First-principles data

crystal & symmetry & system & method & remark & result \\
\hline
Ru$_5$Ni$_2$Sn$_4$ & P3m1 & - & PET-OMat-S (machine-learned potential) & - & elastic constant C44 31.88 GPa; Poisson's ratio (Hill average) 0.387; longitudinal speed of sound in a polycrystal 4.734 km/s; transverse speed of sound in a polycrystal 2.036 km/s; elastic Debye temperature 269.4 K \\
MgHgPb$_2$P$_4$ & I$\bar{4}$ & - & PBEsol+D3 & - & elastic constant C44 32.72 GPa; Poisson's ratio (Hill average) 0.333; longitudinal speed of sound in a polycrystal 3.929 km/s; transverse speed of sound in a polycrystal 1.965 km/s; elastic Debye temperature 222.1 K \\
Ti$_2$CoAl$_3$ & P6$_3$/mmc & - & EAM (force field) & doubtful: it relaxed to a cell whose proportions differ from the given one's by over 8% & elastic constant C44 23.40 GPa; Poisson's ratio (Hill average) 0.376; longitudinal speed of sound in a polycrystal 5.569 km/s; transverse speed of sound in a polycrystal 2.481 km/s; elastic Debye temperature 331.1 K \\
LaSnTe$_3$ & P$\bar{3}$1m & - & MACE-MPA-0+D3(BJ) (machine-learned potential) & - & elastic constant C44 13.63 GPa; Poisson's ratio (Hill average) 0.282 \\
Y2ZrC3 & P-3m1 & - & MACE-MPA-0 (machine-learned potential) & - & elastic constant C44 79.81 GPa; Poisson's ratio (Hill average) 0.257; longitudinal speed of sound in a polycrystal 6.640 km/s; transverse speed of sound in a polycrystal 3.799 km/s; elastic Debye temperature 506.2 K \\
Ni$_2$Fe$_2$Co$_3$ & R3m & - & MEAM (force field) & - & elastic constant C44 76.99 GPa; Poisson's ratio (Hill average) 0.322; longitudinal speed of sound in a polycrystal 6.069 km/s; transverse speed of sound in a polycrystal 3.110 km/s; elastic Debye temperature 462.4 K \\
Ti$_4$Pt$_5$Pd & P4/mmm & - & PET-MAD-S 1.6 (machine-learned potential) & - & elastic constant C44 85.76 GPa; Poisson's ratio (Hill average) 0.342; longitudinal speed of sound in a polycrystal 4.361 km/s; transverse speed of sound in a polycrystal 2.136 km/s; elastic Debye temperature 287.4 K \\
Ga$_2$Al$_4$As$_5$P & P3m1 & - & GFN1-xTB (tight binding) & - & elastic constant C44 24.34 GPa; Poisson's ratio (Hill average) 0.297; Vickers hardness (empirical estimate) 4.588 GPa; longitudinal speed of sound in a polycrystal 5.087 km/s; transverse speed of sound in a polycrystal 2.735 km/s; elastic Debye temperature 323.2 K \\
Ga$_3$Al$_3$N$_4$Sb$_2$ & P3m1 & - & MACE-MPA-0 (machine-learned potential) & - & elastic constant C44 12.83 GPa; Poisson's ratio (Hill average) 0.315; longitudinal speed of sound in a polycrystal 4.690 km/s; transverse speed of sound in a polycrystal 2.437 km/s; elastic Debye temperature 320.1 K \\
VRe$_2$ & Fd$\bar{3}$m & - & DFT-PBEsol & - & elastic constant C44 127.8 GPa; largest spin moment on one atom 0.943 μB; Poisson's ratio (Hill average) 0.350; longitudinal speed of sound in a polycrystal 5.120 km/s; transverse speed of sound in a polycrystal 2.459 km/s; elastic Debye temperature 331.4 K \\
Ga2TeS & P4/mmm & - & MACE-MPA-0 (machine-learned potential) & - & elastic constant C44 20.36 GPa; Poisson's ratio (Hill average) 0.297; longitudinal speed of sound in a polycrystal 4.066 km/s; transverse speed of sound in a polycrystal 2.184 km/s; elastic Debye temperature 255.8 K \\
TaMnNi2 & P4/mmm & - & PET-OMat-S (machine-learned potential) & - & elastic constant C44 125.2 GPa; Poisson's ratio (Hill average) 0.260; longitudinal speed of sound in a polycrystal 4.940 km/s; transverse speed of sound in a polycrystal 2.813 km/s; elastic Debye temperature 400.1 K \\
V7Zn & I4/mmm & - & PET-OMat-S (machine-learned potential) & - & elastic constant C44 15.60 GPa; Poisson's ratio (Hill average) 0.424; longitudinal speed of sound in a polycrystal 5.490 km/s; transverse speed of sound in a polycrystal 1.991 km/s; elastic Debye temperature 282.1 K \\
Mn$_2$Fe$_3$Ni$_5$ & P4/mmm & - & MACE-MPA-0 (machine-learned potential) & - & elastic constant C44 119.2 GPa; Poisson's ratio (Hill average) 0.260; longitudinal speed of sound in a polycrystal 5.402 km/s; transverse speed of sound in a polycrystal 3.076 km/s; elastic Debye temperature 450.4 K \\
MnCu5Sb & P4/mmm & - & SevenNet-l3i5 (machine-learned potential) & - & elastic constant C44 28.33 GPa; Poisson's ratio (Hill average) 0.357 \\
In2SbSe & R-3m & - & PET-OMat-S (machine-learned potential) & - & elastic constant C44 18.67 GPa; Poisson's ratio (Hill average) 0.364; longitudinal speed of sound in a polycrystal 3.220 km/s; transverse speed of sound in a polycrystal 1.487 km/s; elastic Debye temperature 165.4 K \\
Pt5Co2Sn & I4/mmm & on the lattice of Ni5Co2Sn & MACE-MPA-0 (machine-learned potential) & - & elastic constant C44 229.1 GPa; Poisson's ratio (Hill average) 0.353; longitudinal speed of sound in a polycrystal 6.488 km/s; transverse speed of sound in a polycrystal 3.095 km/s; elastic Debye temperature 452.5 K \\
Ni$_5$Bi$_3$In$_4$ & P3m1 & - & PET-OMat-S (machine-learned potential) & - & elastic constant C44 19.73 GPa; Poisson's ratio (Hill average) 0.390; longitudinal speed of sound in a polycrystal 3.049 km/s; transverse speed of sound in a polycrystal 1.295 km/s; elastic Debye temperature 158.6 K \\
SrNiCuZn & R3m & - & MACE-MPA-0 (machine-learned potential) & - & elastic constant C44 13.23 GPa; Poisson's ratio (Hill average) 0.272; longitudinal speed of sound in a polycrystal 3.833 km/s; transverse speed of sound in a polycrystal 2.146 km/s; elastic Debye temperature 258.4 K \\
TiMoCo3Pt3 & P-4m2 & - & PET-OMat-S (machine-learned potential) & - & elastic constant C44 117.5 GPa; Poisson's ratio (Hill average) 0.301; longitudinal speed of sound in a polycrystal 4.993 km/s; transverse speed of sound in a polycrystal 2.666 km/s; elastic Debye temperature 369.8 K \\
Sn$_6$GeSi$_5$ & P3m1 & - & PET-MAD-S 1.6 (machine-learned potential) & - & elastic constant C44 24.10 GPa; Poisson's ratio (Hill average) 0.281; Vickers hardness (empirical estimate) 4.356 GPa; longitudinal speed of sound in a polycrystal 4.519 km/s; transverse speed of sound in a polycrystal 2.492 km/s; elastic Debye temperature 273.7 K \\
Y2MgAl & P4/mmm & - & PET-OMat-S (machine-learned potential) & - & elastic constant C44 52.63 GPa; Poisson's ratio (Hill average) 0.267; longitudinal speed of sound in a polycrystal 4.811 km/s; transverse speed of sound in a polycrystal 2.714 km/s; elastic Debye temperature 306.0 K \\
Ti5Co4Pt & P4/mmm & - & EAM (force field) & doubtful: it relaxed to a cell whose proportions differ from the given one's by over 8% & elastic constant C44 88.86 GPa; Poisson's ratio (Hill average) 0.371; longitudinal speed of sound in a polycrystal 5.089 km/s; transverse speed of sound in a polycrystal 2.307 km/s; elastic Debye temperature 317.2 K \\
Mg$_3$VCo$_4$ & R$\bar{3}$m & - & SevenNet-0 (machine-learned potential) & - & elastic constant C44 46.61 GPa; Poisson's ratio (Hill average) 0.347; longitudinal speed of sound in a polycrystal 6.133 km/s; transverse speed of sound in a polycrystal 2.968 km/s; elastic Debye temperature 419.9 K \\